Simulation summary

(110) face of germanium capped with hydrogen atoms, reaction GeCl4(g) + H* → GeCl3* + HCl(g) (exchange with a surface group; the two bonds swap partners) at a surface Ge atom, 1.36 nm² supercell; r2SCAN+rVV10; length of the newly formed Ge-Ge bond in the product 2.47 Å